First-principles data

Crystal  Case  Functional  Remark  Energy relative to AbbA BaCbA stacking [meV per unit cell]  Interlayer separation measured between the facing planes of atoms [Å]
an antiparallel bilayer of Bi2Se3 on InSe midway between AbbA BaCbA and AbbA CbAcB stacking  sites lettered from the bottom, anions in capitals, strained to a common lattice  optB86b-vdW  not checked against measurements; sensitive to the choice of valence shells  13.83  3.043